DFT results

Within r2SCAN+rVV10, the reaction Si-O + H2O → Si-OH + H-O of one molecule with one Si-O bond in amorphous HfSiO4 (at one 1.62 Å bond picked as typical, with the attacked Si bonded to 4 O, and the leaving O to 2 Si at an angle of 133° to the bond, at the transition state) (remark: a learned potential made the glass) is found to have a partial-Hessian imaginary frequency (remaining host atoms fixed) of 784 1/cm, a Si–O distance (attacked atom to leaving atom) of 1.93 Å, a Si(attacked)–O(molecule) distance of 1.81 Å, an interatomic distance between the reacting molecule's O and the migrating H of 1.19 Å and a distance between the leaving O and the transferred H of 1.24 Å. Within r2SCAN+rVV10, the reaction Si-N + H2 → Si-H + H-N of one molecule with one Si-N bond in amorphous phase of Si₃N₄ (at the TS geometry, for one 1.75 Å bond chosen as representative, with 4 N around the Si under attack and 3 Si around the leaving N, at 113° and 123° to the bond) (remark: a learned potential made the glass; the attacked bond doesn't fully break) is found to have a partial-Hessian imaginary frequency (remaining host atoms fixed) of 1406 1/cm, a Si–N distance (attacked atom to leaving atom) of 1.90 Å, a Si···H separation of the attacked centre and the guest molecule's attacking atom of 1.69 Å, a distance between the attacking H of the molecule and the transferred H of 1.08 Å and a distance between the leaving N and the transferred H of 1.30 Å.